Task: estimate the DFT-HSE06 result for ScPd in Pm3̄m.
Answer: DOS within ~0.4 eV of EF 0.501 states/eV per atom

Q: What does DFT-PBEsol give for CaLa2YIn8 in R3m?
A: The DOS within ~0.4 eV of EF is 0.603 states/eV per atom and the energy of mixing ΔE_mix (reference states: CaY₃In₈ and CaLa₃In₈, both in space group R3m) is 7.501 meV atom⁻¹.

Q: What does rVV10 give for HfSeTe in P3m1?
A: The DOS within ~0.4 eV of EF is 0.232 states/eV per atom.

Task: estimate the DFT-r2SCAN result for a neutral Co-on-Ir antisite (site 2 of 3) in WIr2Co in Amm2 (32-atom cell).
Answer: DOS within ~0.4 eV of EF 0.514 states/eV per atom, spin polarisation near the Fermi level 10.84 %, total spin magnetic moment of the cell 10.72 μB and maximum spin magnetic moment on a single atom 1.504 μB

Task: estimate the DFT-HSE06 result for In substituting for Si (InSi) (site 2 of 3) in Y₂RuIr₃Si₄ in C222 (1 out of 12).
Answer: DOS within ~0.4 eV of EF 0.377 states/eV per atom

Task: estimate the r2SCAN+rVV10 result for Ni₂AgTe₃ in P3̄m1.
Answer: DOS within ~0.4 eV of EF 0.305 states/eV per atom

Q: What does MS-B86bl give for Sc₂Ti₂BiSb in I4mm?
A: The DOS within ~0.4 eV of EF is 1.066 states/eV per atom.

Q: What does DFT-PBEsol give for Pb substituting for Sn (PbSn) (site 6 of 7) in Sn₇GeSi₆ in R3m (1 out of 21) (remark: doubtful: it relaxed to a cell whose proportions differ from the given one's by over 8%)?
A: The DOS within ~0.4 eV of EF is 0.195 states/eV per atom.

Q: What does DFT-HSE06 give for Si substituting for Ga (SiGa) in Hf₃GaN₂ in P6₃/mmc (12.5% Si substitution)?
A: The DOS within ~0.4 eV of EF is 0.253 states/eV per atom.

Q: What does DFT-PBEsol give for a neutral vacancy on the O sublattice (VO) (next to 2 Ti) in Sr₃NbTi₂O₉ in P3̄m1 (30 atoms per supercell)?
A: The DOS within ~0.4 eV of EF is 0.310 states/eV per atom.

Q: What does DFT-HSE06 give for a neutral vacancy on the Ti sublattice (VTi) in TiWSi in Pnma (24 atoms per supercell)?
A: The DOS within ~0.4 eV of EF is 0.278 states/eV per atom.

Task: estimate the DFT-PBEsol result for Ti₅Mo₃C₂N₂ in C2.
Answer: DOS within ~0.4 eV of EF 0.651 states/eV per atom